DFT results

According to PBE, ScSi2TaO8 (space group I-4m2) has an elastic constant C<sub>13</sub> of 144.4 GPa, an elastic constant C<sub>33</sub> of 464.7 GPa and an elastic constant C<sub>44</sub> of 104.4 GPa.
At the PBE+D3(BJ) level, a two-dimensional structure of tetradymite-type Bi<sub>2</sub>SeTe<sub>2</sub> (1 ML) shows a CBM depth below vacuum of 4.47 eV.
According to PBEsol, the (100) surface of Si5C2Ge3 (space group Imm2) (3.5 Å film) has an IP of 5.09 eV.
According to PBE, the (010) face of ZrTiW<sub>2</sub>N<sub>2</sub> (zirconium titanium tungsten nitride) (space group Amm2, orthorhombic) (3.5 Å slab) has a surface energy of 2.45 J m-2.